Simulation summary

At the transition-state theory on r²SCAN+rVV10 with PBEsol's prefactor level, an isolated Ru adatom at the A-type step (square microfacet) of Ru(0001), with every third edge site occupied by Sn (remark: this method missed its lab check on barriers; the adatom is metastable, as it's lower once it enters or rearranges the surface; the saddle is unconfirmed; functionals disagree on its spin; the slab's magnetism may be an artefact; the added element's arrangement is assumed) shows a rate per path of hopping along the step's foot (25 °C) of 1.8e-09 s⁻¹, a rate per path of hopping along the step's foot (100 °C) of 3.9e-05 s⁻¹, a rate per path of hopping along the step's foot (250 °C) of 3.4 s⁻¹ and a rate per path of hopping along the step's foot (400 °C) of 1900 s⁻¹.
According to transition-state theory on RPBE with PBEsol's prefactor, a single Rh adatom at a B-type step on Rh(111) with Ni in every other edge site (remark: the same calculation in r2SCAN+rVV10 missed its lab check on barriers; functionals disagree on its spin; the slab's magnetism may be an artefact; the added element's arrangement is assumed) has a rate per path of hopping along the step's foot (25 °C) of 10000 s⁻¹, a rate per path of hopping along the step's foot (100 °C) of 440000 s⁻¹, a rate per path of hopping along the step's foot (250 °C) of 3.2e+07 s⁻¹ and a rate per path of hopping along the step's foot (400 °C) of 3.5e+08 s⁻¹.
According to transition-state theory on RPBE with r²SCAN+rVV10's prefactor, a single Cu adatom at an A step (with a square microfacet), with In in every second site of its edge, of Cu(111) (remark: the same calculation in r2SCAN+rVV10 missed its lab check on barriers; the adatom is metastable, as it's lower once it enters or rearranges the surface; the added element's arrangement is assumed) has a rate per path of hopping along the step's foot (25 °C) of 1.2e+08 s⁻¹, a rate per path of hopping along the step's foot (100 °C) of 9.5e+08 s⁻¹, a rate per path of hopping along the step's foot (250 °C) of 9.8e+09 s⁻¹ and a rate per path of hopping along the step's foot (400 °C) of 3.6e+10 s⁻¹.
At the transition-state theory on r²SCAN+rVV10 level, a single Ru adatom at a close-packed step of Ir(100) (remark: this method missed its lab check on barriers; functionals disagree on its spin) shows a rate per path of hopping along the step's foot (25 °C) of 0.0010 s⁻¹, a rate per path of hopping along the step's foot (100 °C) of 1.5 s⁻¹, a rate per path of hopping along the step's foot (250 °C) of 6300 s⁻¹ and a rate per path of hopping along the step's foot (400 °C) of 630000 s⁻¹.